DFT results

| Crystal | Symmetry | System | Method | Volume [Å³/atom] |
|---|---|---|---|---|
| monoclinic Ta₃NbAs₄ | C2 | - | PET-OMAD-S (machine-learned potential) | 17.1 |
| MgZnO2 | R3m | -1% biaxial strain in the (0001) plane | PET-MAD-S 1.6 (machine-learned potential) | 11.7 |
| orthorhombic W₅Ag | Cmmm | - | r2SCAN+D3(BJ)+SOC | 16.0 |
| rhombohedral TlKCl₂ | R-3m | - | DFT (PBEsol) | 31.2 |